Simulation summary

amorphous InGaZnO_x (In/Ga/Zn molar ratio 2/1/3), Zn atom (bonded to 4 O at 1.86 to 2.05 Å), defect-free, melt-quenched sample 4 | HSE06 on r2SCAN geometries (remark: such values missed their lab check; a learned potential made the glass) | electric quadrupole interaction constant C_Q(⁶⁷Zn): 26.7 MHz
freestanding (101)-oriented rutile GeO₂ (P42/mnm) film 6 cation layers thick, 2×1 slab, coverage of 6 H₂O per 46 Å² on each face | one-shot HSE06 on r2SCAN+rVV10 orbitals and geometries (remark: not checked against measurements; some molecules are loosely bound and turn easily; sensitive to the arrangement of H; the k-mesh can miss a band edge) | mean ionization potential (IP) of the top and bottom surfaces: 7.26 eV | mean of the top- and bottom-surface EAs: 3.14 eV | computed bandgap (counting any surface states): 4.1 eV
clean Si(111)-2×2 with adatoms, reaction Si(SiH3)4(g) → Si(SiH3)3* + SiH3* (dissociative adsorption; Si(SiH3)3 goes to the Si adatom and SiH3 to the Si rest atom) at an adatom and the nearest rest atom (bare Si and bare Si), 1.54 nm² cell | r2SCAN+rVV10 | Si-Si distance at the transition state (a bond that the reaction forms, shorter of two): 2.67 Å | Si-Si distance at the transition state (a bond that the reaction forms, longer of two): 3.06 Å | TS bond length of the Si–Si bond that is cleaved: 2.45 Å | νi(TS), lower bound: 69 cm⁻¹
cubic niobium monocarbide (Fm-3m, cubic), under [111] uniaxial tensile stress | r²SCAN (remark: past the first instability in r2SCAN) | volume change at 27.5% tensile strain: 14.5 % | volume change at 30% tensile strain: 15.4 % | volume change at 32.5% tensile strain: 16.1 % | volume change at 35% tensile strain: 16.6 % | volume change at 37.5% tensile strain: 17.1 % | volume change at 40% tensile strain: 16.9 %
bare (0001) β-Si₃N₄, O atom (in C3H7O; bonded to C, and to Si of the surface) of reacted AlMe2(OiPr) (split into Al (on N), 2 × CH3 (on Si) and C3H7O (on Si)), adsorbed at a surface density of 0.67 × 10¹⁴ per cm² | r2SCAN+rVV10 (remark: the surface is metastable, as it has a lower form; other products may be lower) | length of the O–C bond: 1.44 Å | adsorbate–surface O–Si bond length: 1.62 Å | vertical position with respect to the top non-H surface atom prior to adsorption: 1.2 Å
octafluorocyclobutane adsorbed on hydroxylated bixbyite In2O3(111), with 3.4 bridging OH per nm², 0.56 intact molecules per nm² | HSE06-D3//r2SCAN+rVV10 (remark: not checked against measurements) | energy of adsorption, negative when adsorption is favorable: -0.42 eV
cubic carbon (Fd-3m, cubic), Sb substitutional, electrically neutral, paramagnetic with 1 unpaired e⁻ | PBEsol (partly with r2SCAN force constants) + T-matrix (remark: not checked against measurements; leaves out scattering by the defect's spin or reorientation; rough, as its electronic state depends on the k-points; the force constants are rough; sensitive to a small gap between the defect's levels) | ν_res, lowest resonant scattering frequency of phonons, sharp or broad, from phase shifts: 5.8 THz
amorphous InGaZnO4 (cooled at 3 K/ps), O atom (of a hydroxyl; neighbours Zn at 2.01 Å (which has 4 O), In at 2.28 Å (6 O), In at 2.30 Å (5 O); H at 0.987 Å; 0.99 Å from the defect) at interstitial H (charge +1; as a hydroxyl; nearest metals Zn at 2.4 Å, In at 2.6 Å, In at 2.7 Å, Zn at 2.9 Å and Zn at 3.0 Å) | LAK with a full core hole on r2SCAN geometries (remark: such values missed their lab check; a learned potential made the glass) | ΔE_onset (O K-edge XAS, relative to the same atom without the defect): 2.20 eV | defect-induced shift of the same atom's O K-edge absorption centroid: 0.98 eV
hexagonal Ti₂AlN (P6₃/mmc, hexagonal), vacancy-assisted vanadium migration, on the Al sublattice, in a pair with one Al vacancy | optB86b-vdW on r2SCAN geometries | μ(V) in the lowest-energy state: 0.48 Bohr magnetons
hydroxylated monoclinic HfO2(001), with 7.6 bridging OH per nm², C atom (in C4H13HfN2O; bonded to 3 H and N; one of 4 alike) of the adsorbed product of the step O-Hf(NMe2)3* + H2O → O-Hf(NMe2)2(OH)* + HNMe2 (earlier: Hf(NMe2)4 binds at O-H and loses NMe2 as HNMe2), coverage 0.95 per nm² | PBEsol ΔSCF on r2SCAN+rVV10 geometries (remark: its lab check passed, but had no case like this; the product may have lower forms) | binding energy Eb of the carbon 1s level with respect to the vacuum level of the surface without adsorbates (calibrated to one measured line): 290.51 eV
amorphous In-Ga oxide (In:Ga = 1:2), Ga atom (bonded to 4 O at 1.82 to 1.93 Å), defect-free, quenched sample 3 | r²SCAN (remark: such values missed their lab check; a learned potential made the glass) | quadrupole interaction constant C_Q of the ⁷¹Ga nucleus: -18.2 MHz | EFG tensor asymmetry: 0.64
gallium on the silicon site near the interface of Si₃N₄ on polar-face Al₀.₂₅Ga₀.₇₅N, interface 1, a-Si₃N₄ on the metal face of Al₀.₂₅Ga₀.₇₅N(0001), 1.7 Å into the Si₃N₄, site coordinated by 4 N | HSE06 (remark: one site in one model) | net spin magnetic moment in charge state -1: 0.00 Bohr magnetons | closest-neighbor bond length of the Ga atom, to N, charge state -1: 1.866 Å | IAO partial charge on Ga (charge state -1): 0.87 e